formula & system & method & Al(NH$_{2}$) height at 6.17 fs relative to its initial position [Å] & Al(NH$_{2}$) height at 12.6 fs relative to its initial position [Å] & Al(NH$_{2}$) height at 19.36 fs relative to its initial position [Å] & Al(NH$_{2}$) height at 28.2 fs relative to its initial position [Å] & Al(NH$_{2}$) height at 37.2 fs relative to its initial position [Å] & Al(NH$_{2}$) height at 49.2 fs relative to its initial position [Å] \\
\hline
AlN(10$\bar{1}$0) with one NH$_{2}$ on each top Al and one H on each top N & recoil ejection of Al(NH2) from the surface, one run with Al(NH$_{2}$) recoiling as a unit at an initial 17.25 eV along the outward normal, bound to the surface by 3 Al–N bonds, its Al starting 2.49 Å below the uppermost atom, 0.93 nm² supercell at 0 K & r2SCAN molecular dynamics & 0.530 & 1.04 & 1.52 & 2.05 & 2.51 & 3.04 \\